When neutral Co on the Ni site (10-fold site) in YCo4Ni8 [C2/m] (26 atoms per supercell) is calculated with GGA-PBEsol, the near-Fermi-level density of states (DOS, window half-width ≈ 0.4 eV) is 1.386 states/eV per atom, the spin polarization P close to the Fermi level is -62.75 %, the net spin magnetisation per cell is 20.98 μ_B and the largest local magnetic moment (spin contribution) is 1.636 μ_B.

When MnO [P-62m] is calculated with SOGGA11, the near-Fermi-level density of states (DOS, window half-width ≈ 0.4 eV) is 0.581 states/eV per atom and the largest local magnetic moment (spin contribution) is 4.350 μ_B. In the lab, MnO (Fm-3m) shows an ordered moment of 4.892 μB (for Mn, bulk).

We ran AM05 on RuCuO4 [Pnc2] and found that its near-Fermi-level density of states (DOS, window half-width ≈ 0.4 eV) is 0.563 states/eV per atom.

When LaPt6Ge3Si [P-6m2] is calculated with HSE, the near-Fermi-level density of states (DOS, window half-width ≈ 0.4 eV) is 0.286 states/eV per atom.

We ran HSE on CsUAgSe3 [Cmcm] and found that its near-Fermi-level density of states (DOS, window half-width ≈ 0.4 eV) is 0.000 states/eV per atom and its largest local magnetic moment (spin contribution) is 1.952 μ_B.

We ran GGA-PBEsol on NiPdTi2 [Pm] and found that its near-Fermi-level density of states (DOS, window half-width ≈ 0.4 eV) is 1.096 states/eV per atom.

We ran r²SCAN on a Sb dopant on a Si site (site 3 of 3) in Nb2Si3C5 [P3m1] (Sb doping level: 16.7%) and found that its near-Fermi-level density of states (DOS, window half-width ≈ 0.4 eV) is 0.267 states/eV per atom.

When FeCo4Ni2 [Cm] is calculated with GGA-PBEsol, the near-Fermi-level density of states (DOS, window half-width ≈ 0.4 eV) is 1.226 states/eV per atom, the spin polarization P close to the Fermi level is -50.41 % and the largest local magnetic moment (spin contribution) is 2.200 μ_B.

We ran r²SCAN on PdTe2 [P-3m1] and found that its near-Fermi-level density of states (DOS, window half-width ≈ 0.4 eV) is 0.439 states/eV per atom.

When MnGa2 [P4/mmm] is calculated with r²SCAN, the near-Fermi-level density of states (DOS, window half-width ≈ 0.4 eV) is 0.417 states/eV per atom, the spin polarization P close to the Fermi level is -12.76 % and the largest local magnetic moment (spin contribution) is 2.512 μ_B.

We ran HSE on a neutral Sr-on-Na antisite in NaSrRu2O6 [Pmc21] (40-atom cell) and found that its near-Fermi-level density of states (DOS, window half-width ≈ 0.4 eV) is 0.113 states/eV per atom, its net spin magnetisation per cell is 19 μ_B and its largest local magnetic moment (spin contribution) is 1.437 μ_B.

When LaIr2CoAl4 [R-3m] is calculated with r²SCAN, the near-Fermi-level density of states (DOS, window half-width ≈ 0.4 eV) is 0.398 states/eV per atom.

When a neutral Rh interstitial in Y6RhTe2 [P31m] (27 atoms per supercell) is calculated with r²SCAN, the near-Fermi-level density of states (DOS, window half-width ≈ 0.4 eV) is 0.866 states/eV per atom.

We ran LDA on Ge2BiGaTe5 [R3m] and found that its near-Fermi-level density of states (DOS, window half-width ≈ 0.4 eV) is 0.370 states/eV per atom, its VRH shear modulus G is 15.01 GPa, its Young's modulus (Voigt–Reuss–Hill average) is 40.06 GPa, its elastic stiffness coefficient c11 is 70.36 GPa, its elastic stiffness coefficient c12 is 31.09 GPa and its elastic stiffness coefficient c13 is 28.75 GPa.

We ran GGA-PBEsol on Ti5Al2N3 [R-3m] and found that its near-Fermi-level density of states (DOS, window half-width ≈ 0.4 eV) is 0.452 states/eV per atom.

When Nb8CN3 [P-3m1] is calculated with HSE, the near-Fermi-level density of states (DOS, window half-width ≈ 0.4 eV) is 0.332 states/eV per atom.

When a Cu dopant on a Ni site in TiRh2Ni [P4/mmm] (substituted fraction x = 1/8) is calculated with GGA-PBEsol, the near-Fermi-level density of states (DOS, window half-width ≈ 0.4 eV) is 0.875 states/eV per atom.

We ran GGA-PBEsol on PuPd2Si2 [Fmmm] and found that its near-Fermi-level density of states (DOS, window half-width ≈ 0.4 eV) is 1.685 states/eV per atom and its largest local magnetic moment (spin contribution) is 4.847 μ_B.

We ran r²SCAN on a neutral Ir interstitial in Mg2IrSi2 [P4/mbm] (40 atoms per supercell) and found that its near-Fermi-level density of states (DOS, window half-width ≈ 0.4 eV) is 0.195 states/eV per atom.

We ran HLE17 on Fe substituting for Ni in YbNi2B2C [I4/mmm] (25% Fe) and found that its near-Fermi-level density of states (DOS, window half-width ≈ 0.4 eV) is 0.465 states/eV per atom.

We ran r²SCAN on a neutral vacancy on the Rh sublattice in MnRhAsO [P4/nmm] (32 atoms per supercell) and found that its near-Fermi-level density of states (DOS, window half-width ≈ 0.4 eV) is 0.272 states/eV per atom, its net spin magnetisation per cell is 0.000 μ_B and its largest local magnetic moment (spin contribution) is 4.075 μ_B.

When a neutral vacancy on the La sublattice (site 2 of 2) in CaLa3Se4 [Cmmm] (32 atoms per supercell) is calculated with HSE, the near-Fermi-level density of states (DOS, window half-width ≈ 0.4 eV) is 0.372 states/eV per atom.

When a Co dopant on a Ni site in orthorhombic NiSe2 (substituted fraction x = 1/8) is calculated with r²SCAN, the near-Fermi-level density of states (DOS, window half-width ≈ 0.4 eV) is 0.649 states/eV per atom.

We ran LDA (VWN) on Sr3Hg2Sn2 [Immm] and found that its near-Fermi-level density of states (DOS, window half-width ≈ 0.4 eV) is 0.505 states/eV per atom.

When Ba substituting for Nb in NbS [P3m1] (1 in 18) is calculated with TASK, the near-Fermi-level density of states (DOS, window half-width ≈ 0.4 eV) is 0.576 states/eV per atom.

When a neutral vacancy on the In sublattice in ScPd2In2 [P-3m1] (30 atoms per supercell) is calculated with GGA-PBEsol, the near-Fermi-level density of states (DOS, window half-width ≈ 0.4 eV) is 0.439 states/eV per atom.

We ran LDA on TiSn2S6 [P-31m] and found that its near-Fermi-level density of states (DOS, window half-width ≈ 0.4 eV) is 0.295 states/eV per atom and its Γ-point frequency of the computational cell's topmost phonon branch is 338.9 1/cm.

We ran HISS on a Pb dopant on a Sn site in WSnS2Se2 [P-6m2] (substituted fraction x = 1/4) and found that its near-Fermi-level density of states (DOS, window half-width ≈ 0.4 eV) is 0.262 states/eV per atom.

We ran LDA on neutral Zn on the Ta site in TaCu2Zn3 [P4/mmm] (24 atoms per supercell) and found that its near-Fermi-level density of states (DOS, window half-width ≈ 0.4 eV) is 0.357 states/eV per atom.

We ran r2SCAN+D3(BJ) on an Al dopant on a Pt site in TiPtTe4 [P-3m1] (substituted fraction x = 1/4) and found that its near-Fermi-level density of states (DOS, window half-width ≈ 0.4 eV) is 0.429 states/eV per atom.

We ran GGA-PBEsol on a Sr dopant on a La site in LaYbS3 [Cmcm] (substituted fraction x = 1/6) and found that its near-Fermi-level density of states (DOS, window half-width ≈ 0.4 eV) is 2.714 states/eV per atom.

When a neutral Y vacancy (site 1 of 2) in LaY3Te4 [Cmmm] (48-atom cell) is calculated with HSE, the near-Fermi-level density of states (DOS, window half-width ≈ 0.4 eV) is 0.506 states/eV per atom.